## wurtzite zinc monoxide
LDA results
computed band gap: 0.67 eV
expt.: band gap 3.2 eV (wurtzite)